Computed values

crystal  symmetry  theory  Wannier-Mott exciton radius [Å]  Wannier-Mott exciton binding energy [eV]
Al2SeS2  I41md  the Wannier-Mott model (on r²SCAN's masses and permittivity)  9.5  0.166